Formula, Space group, System, Functional, Result
MgZn4O5, I-4m2, -0.75% uniaxial strain along [001], GGA-PBEsol, average volume per atom 11.8 Å3/atom
GeSiCSn, Pmm2, -, r²SCAN, electronic DOS in a window of about ±0.2 eV centered on the Fermi energy 0.268 states/eV per atom; average vF 8.494 10⁵ m/s